First-principles data

1. gaseous GeF(NH2)3⁻, doublet, anion of: triaminofluorogermane: ωB97X-D3(BJ) (remark: the ion is at best metastable) zero-point energy 2.143 eV
2. amorphous mixed oxide of indium, gallium and zinc in the atomic proportions 2:1:1, Zn atom (bonded to 4 O; 3.27 Å from the defect) at an O vacancy holding one H (charge -1; as H on metal; the missing O was bonded to 1 In and 2 Ga; nearest metals Ga at 1.8 Å, In at 2.1 Å, Ga at 2.7 Å, In at 3.2 Å and Zn at 3.3 Å): DFT (r2SCAN) (remark: such values missed their lab check; a learned potential made the glass; it may ionize in a larger cell; metals trap two of the electrons, and in HSE06 such forms are almost never as stable as charge +1; includes a lasting rearrangement of the glass) C_Q (e²qQ/h) of ⁶⁷Zn 29.6 MHz, quadrupolar asymmetry 0.88